{"formula": "orthorhombic V2RuCoSi2", "sg": "Pmn2_1, #31", "xc": "r²SCAN", "electronic DOS in a window of about ±0.4 eV centered on the Fermi energy [states/eV per atom]": 0.797}
{"formula": "monoclinic WMoTe4", "sg": "Pm, #6", "xc": "optB88-vdW", "electronic DOS in a window of about ±0.4 eV centered on the Fermi energy [states/eV per atom]": 0.334}
{"formula": "tetragonal LuCu5", "sg": "I-4m2, #119", "case": "under -2% of biaxial strain in the (001) plane", "xc": "WC", "electronic DOS in a window of about ±0.4 eV centered on the Fermi energy [states/eV per atom]": 0.461}
{"formula": "ZrTaC2", "sg": "P4/mmm", "case": "neutral O interstitial, 32-atom cell", "xc": "LAK", "electronic DOS in a window of about ±0.4 eV centered on the Fermi energy [states/eV per atom]": 0.226}
{"formula": "vacancy-ordered double perovskite Rb2WCl6", "sg": "Fm-3m, #225", "case": "neutral W_i center, 36-atom cell", "xc": "GGA-PBEsol", "remark": "doubtful: the average over energy may be far from the value at the Fermi level itself, and can even change the other way", "electronic DOS in a window of about ±0.4 eV centered on the Fermi energy [states/eV per atom]": 0.705}
{"formula": "tetragonal Ag2PtH4", "sg": "I4/mmm, #139", "xc": "GGA-PBEsol", "electronic DOS in a window of about ±0.4 eV centered on the Fermi energy [states/eV per atom]": 0.052}
{"formula": "rhombohedral In2PSb", "sg": "R3m, #160", "xc": "SCAN", "electronic DOS in a window of about ±0.4 eV centered on the Fermi energy [states/eV per atom]": 0.046}
{"formula": "monoclinic TiTaSi4", "sg": "C2, #5", "case": "Sb_Si center (site 1 of 4), 1 in 20", "xc": "r²SCAN", "electronic DOS in a window of about ±0.4 eV centered on the Fermi energy [states/eV per atom]": 0.422}
{"formula": "triclinic Li9Al4", "sg": "P-1, #2", "case": "Ge_Al center (site 1 of 2), 1 in 8", "xc": "PBE+D3", "electronic DOS in a window of about ±0.4 eV centered on the Fermi energy [states/eV per atom]": 0.235}
{"formula": "TaMoS2Se2", "sg": "R3m", "case": "P substituting for Se (next to 3 Mo), 1 in 8", "xc": "PBE+D3(BJ)", "electronic DOS in a window of about ±0.4 eV centered on the Fermi energy [states/eV per atom]": 0.454}
{"formula": "monoclinic Sn4S5Te3", "sg": "Cm, #8", "xc": "r²SCAN", "electronic DOS in a window of about ±0.4 eV centered on the Fermi energy [states/eV per atom]": 0.202}
{"formula": "PtTe", "sg": "R-3m", "xc": "GGA-PBE", "electronic DOS in a window of about ±0.4 eV centered on the Fermi energy [states/eV per atom]": 0.457}
{"formula": "hexagonal Ta2W3N5", "sg": "P-6m2, #187", "case": "C_N center (next to 6 Ta), 6.67% C", "xc": "GGA-PBEsol", "electronic DOS in a window of about ±0.4 eV centered on the Fermi energy [states/eV per atom]": 0.371}
{"formula": "trigonal TaNb2Cr3N6", "sg": "P31m, #157", "xc": "GGA-PBEsol", "electronic DOS in a window of about ±0.4 eV centered on the Fermi energy [states/eV per atom]": 0.573, "degree of spin polarisation around EF [%]": -10.59, "largest atomic spin magnetic moment [μ_B]": 1.148, "mixing enthalpy with respect to P3m1 NbCrN2 and P3m1 TaCrN2 [meV per atom]": -1.420}
{"formula": "β-MoTe2", "case": "In_Mo center (site 1 of 2), 25% In", "xc": "LDA", "electronic DOS in a window of about ±0.4 eV centered on the Fermi energy [states/eV per atom]": 0.503}
{"formula": "rhombohedral SiSn", "sg": "R3m, #160", "case": "Ga_Si center (next to 3 Si and 1 Sn), 25% Ga", "xc": "TPSS", "electronic DOS in a window of about ±0.4 eV centered on the Fermi energy [states/eV per atom]": 0.241}